formula & space group & case & functional & remark & maximum zone-center phonon frequency (no LO-TO splitting) [1/cm] \\
\hline
Sc3In2Al2N7 & R-3m & +2% biaxial strain in the (0001) plane & PET-OMat-S (machine-learned potential) & without LO-TO splitting & 625 \\
Pt3Mg & Pm-3m & - & HSE06 hybrid DFT & without LO-TO splitting & 277 \\
rhombohedral Cl6CsNaSr2 & R3 & lattice parameters set to NaSr2TlCl6 values & r2SCAN meta-GGA & without LO-TO splitting & 258 \\
M'-lutetium orthotantalate & - & under biaxial strain of +2.4% in the (100) plane & r2SCAN meta-GGA & without LO-TO splitting & 820 \\